Computed values

(11-20) LaAlSi2 surface (P-3m1, No. 164), slab thickness = 6.2 Å
functional: hybrid DFT (HSE06)
WF: 3.83 eV

RhPt3 (P4/mmm), (110) surface, 5.8 Å film
functional: DFT (PBEsol)
WF: 5.61 eV

(11-20) Ti3TaIn2C2 surface (P3m1, No. 156), slab thickness = 6.2 Å
functional: DFT (r2SCAN)
WF: 3.59 eV

(100) Zr8Au surface (I4/mmm, No. 139), slab thickness = 19.1 Å
functional: HISS
WF: 3.41 eV

Fe6Co, (11-20) slab, approximately 10 Å thick, {321} in cubic notation
functional: DFT (PBEsol)
WF: 4.45 eV

(110) MgHf3N surface (Cmcm, No. 63), slab thickness = 9.4 Å
functional: hybrid DFT (HSE06)
WF: 3.19 eV

Ca5Mg (P-6m2), (11-20) surface, 3.8 Å film
functional: r2SCAN+D3(BJ)-ATM
WF: 2.79 eV

(0001) Mg2YAs2 surface (P-3m1, No. 164), slab thickness = 13.7 Å
functional: hybrid DFT (HSE06)
WF: 2.09 eV

Au5Cu, (100) slab, ~10 Å thick, outermost Au replaced by Li
functional: WC
WF: 2.44 eV

(10-10) Zr3RuRh2 surface (P-3m1, No. 164), slab thickness = 11.9 Å
functional: DFT (PBEsol)
WF: 3.75 eV

(100) Ru2PtCuAl2 surface (Cmmm, No. 65), slab thickness = 8.3 Å
functional: BLYP
WF: 4.26 eV

(110) Ag4Cu surface (P4/mmm, No. 123), slab thickness = 8.1 Å
functional: DFT (PBEsol)
WF: 4.42 eV